Simulation summary

Within r²SCAN+rVV10//rev-vdW-DF2, the Rh(211) surface reaction Rh(acac)3* + O* → Rh(CH<sub>3</sub>C(O)CHC(CH<sub>2</sub>)O)(acac)2* + OH* (acac: acetylacetonate) (remark: this method puts whole depositions too far uphill; the slab's lower magnetic state isn't used) is found to have a surface reaction energy ΔE, each adsorbate in its own cell of -2.25 eV. The etch step H2O2(g) → H2O (near the surface, with no covalent bond to it) + O (on a further Si and a further H), with the surface's Si-H parted (the first reaction of H2O2 near the Si-H end group's bond of (*Si)3SiH) on Si(111) covered by 1 ML H (one per top Si atom) (1.15 nm² surface cell) was studied in HSE06-D3(BJ)//r²SCAN+rVV10 (remark: r2SCAN+rVV10 missed its lab check on barriers; another bond may react more easily), where its barrier height measured from the adsorbed state equals 1.23 eV, its transition-state energy relative to the separated reactants equals 1.06 eV, its barrier height for the reverse reaction equals 5.54 eV and its overall barrier (largest rise from any state to a later one) equals 1.23 eV. The band of the rock of OH2 bonded to Al (3 modes per cell) on AlN(0001) covered by 3/4 ML OH + 1/4 ML H<sub>2</sub>O at Al atop sites (cell area 1.0 nm²) was studied in r²SCAN+rVV10 (remark: the slab has an unscreened polarization field; noisy force constants), where its relative contribution of the named vibration to the band equals 75 %. Within PBEsol ΔSCF on r²SCAN geometries, a Li substitutional on Zn next to a F substitutional on O in IGZO (InGaZnO<sub>4</sub>) (P2/m) (Ga and Zn ordered in rows, charge 0, on the O site with 1 Zn at 1.98 Å and 3 In at 2.15 to 2.17 Å, atom: Li with 4 O at 1.94 to 2.18 Å and 1 F at 2.10 Å, part of the defect) (remark: such values missed their lab check, which had only other elements) is found to have a Li 1s core-level shift with respect to Li_Zn in the -1 charge state of 0.56 eV.